First-principles data

compound & symmetry & functional & result \\
\hline
RbOH·H2O & Cmc2_1, no. 36 & DFT-r2SCAN & Rb a-axis RMS displacement at 298 K 0.154 Å; rms displacement of Rb along the b axis at 298 K 0.159 Å; rms vibrational amplitude of rubidium in the c direction at 298 K 0.150 Å; O a-axis RMS displacement at 298 K 0.156 Å; rms displacement of O along the b axis at 298 K 0.176 Å; rms vibrational amplitude of oxygen in the c direction at 298 K 0.180 Å \\
SrIrTeO6 & P-31c, no. 163 & DFT-r2SCAN & rms vibrational amplitude of strontium in the c direction at 298 K 0.076 Å; u_rms of Sr perpendicular to c at 298 K 0.092 Å; rms vibrational amplitude of iridium in the c direction at 298 K 0.077 Å; u_rms of Ir perpendicular to c at 298 K 0.059 Å; rms vibrational amplitude of tellurium in the c direction at 298 K 0.077 Å; u_rms of Te perpendicular to c at 298 K 0.061 Å \\
Zr5Sn3 & P63/mcm & DFT-r2SCAN & rms vibrational amplitude of zirconium in the c direction at 298 K 0.077 Å; u_rms of Zr perpendicular to c at 298 K 0.074 Å; rms vibrational amplitude of tin in the c direction at 298 K 0.079 Å; u_rms of Sn perpendicular to c at 298 K 0.069 Å \\
SrVO3Cl & Pnma, no. 62 & DFT-r2SCAN & Sr a-axis RMS displacement at 298 K 0.103 Å; rms displacement of Sr along the b axis at 298 K 0.117 Å; rms vibrational amplitude of strontium in the c direction at 298 K 0.096 Å; V a-axis RMS displacement at 298 K 0.088 Å; rms displacement of V along the b axis at 298 K 0.068 Å; rms vibrational amplitude of vanadium in the c direction at 298 K 0.084 Å \\
Ba2InBiO & P2_1/m, no. 11 & r2SCAN+rVV10 & Ba a-axis RMS displacement at 298 K 0.122 Å; rms displacement of Ba along the b axis at 298 K 0.107 Å; rms vibrational amplitude of barium in the c direction at 298 K 0.118 Å; In a-axis RMS displacement at 298 K 0.117 Å; rms displacement of In along the b axis at 298 K 0.116 Å; rms vibrational amplitude of indium in the c direction at 298 K 0.122 Å \\
Hf(P2S6)2 & I41/a & DFT-r2SCAN & rms vibrational amplitude of hafnium in the c direction at 298 K 0.082 Å; u_rms of Hf perpendicular to c at 298 K 0.125 Å; rms vibrational amplitude of phosphorus in the c direction at 298 K 0.097 Å; u_rms of P perpendicular to c at 298 K 0.134 Å; rms vibrational amplitude of sulfur in the c direction at 298 K 0.122 Å; u_rms of S perpendicular to c at 298 K 0.161 Å \\
Ca3Cu2O5 & Immm & DFT-r2SCAN & Ca a-axis RMS displacement at 298 K 0.076 Å; rms displacement of Ca along the b axis at 298 K 0.080 Å; rms vibrational amplitude of calcium in the c direction at 298 K 0.071 Å; Cu a-axis RMS displacement at 298 K 0.085 Å; rms displacement of Cu along the b axis at 298 K 0.056 Å; rms vibrational amplitude of copper in the c direction at 298 K 0.060 Å \\
La3Ta2N6 & I4/mmm, no. 139 & DFT-r2SCAN & rms vibrational amplitude of lanthanum in the c direction at 298 K 0.068 Å; u_rms of La perpendicular to c at 298 K 0.073 Å; rms vibrational amplitude of tantalum in the c direction at 298 K 0.061 Å; u_rms of Ta perpendicular to c at 298 K 0.051 Å; rms vibrational amplitude of nitrogen in the c direction at 298 K 0.088 Å; u_rms of N perpendicular to c at 298 K 0.091 Å \\
FeTaO4 & P2/c, no. 13 & r2SCAN+U & O a-axis RMS displacement at 298 K 0.072 Å; rms displacement of O along the b axis at 298 K 0.072 Å; rms vibrational amplitude of oxygen in the c direction at 298 K 0.069 Å \\
Hg3HfSe2Cl6 & P2_1/c, no. 14 & r2SCAN+rVV10 & Se a-axis RMS displacement at 298 K 0.149 Å; rms displacement of Se along the b axis at 298 K 0.144 Å; rms vibrational amplitude of selenium in the c direction at 298 K 0.144 Å; Cl a-axis RMS displacement at 298 K 0.163 Å; rms displacement of Cl along the b axis at 298 K 0.174 Å; rms vibrational amplitude of chlorine in the c direction at 298 K 0.164 Å \\
BaMg2BiSb & P3m1 & r2SCAN+rVV10 & rms vibrational amplitude of antimony in the c direction at 298 K 0.098 Å; u_rms of Sb perpendicular to c at 298 K 0.099 Å \\
Tl2CdSnTe4 & I-42m, no. 121 & r2SCAN+rVV10 & rms vibrational amplitude of tellurium in the c direction at 298 K 0.138 Å; u_rms of Te perpendicular to c at 298 K 0.136 Å \\
Cd4ZnTe5 & R3m, no. 160 & r2SCAN+rVV10 & rms vibrational amplitude of cadmium in the c direction at 298 K 0.156 Å; u_rms of Cd perpendicular to c at 298 K 0.159 Å; rms vibrational amplitude of zinc in the c direction at 298 K 0.138 Å; u_rms of Zn perpendicular to c at 298 K 0.142 Å; rms vibrational amplitude of tellurium in the c direction at 298 K 0.132 Å; u_rms of Te perpendicular to c at 298 K 0.134 Å \\
B33 HfPt & Cmcm & DFT-r2SCAN & Hf a-axis RMS displacement at 298 K 0.064 Å; rms displacement of Hf along the b axis at 298 K 0.066 Å; rms vibrational amplitude of hafnium in the c direction at 298 K 0.076 Å; Pt a-axis RMS displacement at 298 K 0.088 Å; rms displacement of Pt along the b axis at 298 K 0.065 Å; rms vibrational amplitude of platinum in the c direction at 298 K 0.062 Å \\
SrMgCo(PO4)2 & P-1, no. 2 & r2SCAN+U & Co a-axis RMS displacement at 298 K 0.083 Å; rms displacement of Co along the b axis at 298 K 0.089 Å; rms vibrational amplitude of cobalt in the c direction at 298 K 0.080 Å; P a-axis RMS displacement at 298 K 0.068 Å; rms displacement of P along the b axis at 298 K 0.088 Å; rms vibrational amplitude of phosphorus in the c direction at 298 K 0.078 Å \\
MgCd2S3 & Cmc2_1, no. 36 & DFT-r2SCAN & S a-axis RMS displacement at 298 K 0.112 Å; rms displacement of S along the b axis at 298 K 0.112 Å; rms vibrational amplitude of sulfur in the c direction at 298 K 0.120 Å \\
MgCd2ZnTe4 & I-4 & r2SCAN+rVV10 & rms vibrational amplitude of tellurium in the c direction at 298 K 0.123 Å; u_rms of Te perpendicular to c at 298 K 0.124 Å \\
AgCu2PS4 & I-42m, no. 121 & DFT-r2SCAN & rms vibrational amplitude of sulfur in the c direction at 298 K 0.110 Å; u_rms of S perpendicular to c at 298 K 0.100 Å \\
NASICON-type Na4Zr2Si3O12 & - & DFT-r2SCAN & rms vibrational amplitude of sodium in the c direction at 298 K 0.214 Å; u_rms of Na perpendicular to c at 298 K 0.130 Å; rms vibrational amplitude of zirconium in the c direction at 298 K 0.062 Å; u_rms of Zr perpendicular to c at 298 K 0.066 Å; rms vibrational amplitude of silicon in the c direction at 298 K 0.093 Å; u_rms of Si perpendicular to c at 298 K 0.063 Å \\
Zn2(TeO3)F2 & Pnma & DFT-r2SCAN & O a-axis RMS displacement at 298 K 0.105 Å; rms displacement of O along the b axis at 298 K 0.080 Å; rms vibrational amplitude of oxygen in the c direction at 298 K 0.100 Å; F a-axis RMS displacement at 298 K 0.089 Å; rms displacement of F along the b axis at 298 K 0.123 Å; rms vibrational amplitude of fluorine in the c direction at 298 K 0.098 Å \\
BaCa2Y6O12 & P-6, no. 174 & DFT-r2SCAN & rms vibrational amplitude of barium in the c direction at 298 K 0.095 Å; u_rms of Ba perpendicular to c at 298 K 0.098 Å; rms vibrational amplitude of calcium in the c direction at 298 K 0.091 Å; u_rms of Ca perpendicular to c at 298 K 0.089 Å; rms vibrational amplitude of yttrium in the c direction at 298 K 0.061 Å; u_rms of Y perpendicular to c at 298 K 0.069 Å \\
K2Ca3Si3O10 & C2/c & DFT-r2SCAN & Si a-axis RMS displacement at 298 K 0.066 Å; rms displacement of Si along the b axis at 298 K 0.068 Å; rms vibrational amplitude of silicon in the c direction at 298 K 0.067 Å; O a-axis RMS displacement at 298 K 0.100 Å; rms displacement of O along the b axis at 298 K 0.099 Å; rms vibrational amplitude of oxygen in the c direction at 298 K 0.099 Å \\
Ca2CoReO6 & P2_1/c, no. 14 & r2SCAN+U & Re a-axis RMS displacement at 298 K 0.058 Å; rms displacement of Re along the b axis at 298 K 0.057 Å; rms vibrational amplitude of rhenium in the c direction at 298 K 0.057 Å; O a-axis RMS displacement at 298 K 0.083 Å; rms displacement of O along the b axis at 298 K 0.084 Å; rms vibrational amplitude of oxygen in the c direction at 298 K 0.083 Å \\
CoInCrS3 & P2_1/m, no. 11 & DFT-r2SCAN & Co a-axis RMS displacement at 298 K 0.112 Å; rms displacement of Co along the b axis at 298 K 0.094 Å; rms vibrational amplitude of cobalt in the c direction at 298 K 0.088 Å; In a-axis RMS displacement at 298 K 0.231 Å; rms displacement of In along the b axis at 298 K 0.209 Å; rms vibrational amplitude of indium in the c direction at 298 K 0.263 Å \\